Simulation summary

Within harmonic transition-state theory on rev-vdW-DF2, protonation of adsorbed acac by CH3OH* to form Hacac* and CH3O* on Ni(111) (Hacac: acetylacetone (enol), acac: acetylacetonate) (remark: this method missed its lab check on barriers) is found to have a lg(kf/s⁻¹) at 200 °C, site-normalised, unit coverages of 11.7, a lg(kf/s⁻¹) at 300 °C, site-normalised, unit coverages of 11.7, a lg(kf/s⁻¹) at 400 °C, site-normalised, unit coverages of 11.8 and a log10 of the backward rate constant in site⁻¹ s⁻¹ at 300 °C and unit coverages of 11.3.

Within harmonic transition-state theory on optB88-vdW//rev-vdW-DF2, the reaction Al(CH3CH(CH2)CH3)(hfac)* → Al(CH3CH(CH2)CH3)* + hfac* on Al-terminated θ-CuAl2(001) (hfac: hexafluoroacetylacetonate) (remark: the same calculation in rev-vdW-DF2 missed its lab check on barriers; the barrier may be too low, as DFT didn't follow the whole path) is found to have a log10(k1/s⁻¹), forward step, T = 200 °C of -0.6, a log10(k1/s⁻¹), forward step, T = 300 °C of 1.9 and a log10(k1/s⁻¹), forward step, T = 400 °C of 3.7.

Within harmonic transition-state theory on RPBE//rev-vdW-DF2, Al(N(CH3)3)* → Al* + N(CH3)3* on the Mo(110) surface is found to have a log10(k1/s⁻¹), forward step, T = 200 °C of 2.5, a log10(k1/s⁻¹), forward step, T = 300 °C of 4.4, a log10(k1/s⁻¹), forward step, T = 400 °C of 5.7 and a log10 of the backward rate constant in site⁻¹ s⁻¹ at 300 °C and unit coverages of 10.8.

Within harmonic transition-state theory on RPBE//rev-vdW-DF2, MoO(NH2)Cl* + H* → MoO(NH2)* + HCl* on the Mo/N-terminated β-Mo2N(001) surface (remark: only an estimate, as no saddle converged) is found to have a lg(kf/s⁻¹) at 200 °C, site-normalised, unit coverages of -22.4, a lg(kf/s⁻¹) at 300 °C, site-normalised, unit coverages of -16.1, a lg(kf/s⁻¹) at 400 °C, site-normalised, unit coverages of -11.7 and a log10 of the backward rate constant in site⁻¹ s⁻¹ at 300 °C and unit coverages of -3.1.